First-principles data

C6H4CdNO5P in P21/c, No. 14 / r²SCAN+rVV10 / energy above hull 209 meV/atom / cohesive energy 5.20 eV/atom / density 2.68 g/cm³
Ti4Nb2Zn3C3 in C2/c, No. 15 / r2SCAN meta-GGA / mean Bader basin volume (Ti) 9.6 Å³ / mean Bader basin volume (Nb) 15.7 Å³ / mean Bader basin volume (Zn) 19.7 Å³ / mean Bader basin volume (C) 12.1 Å³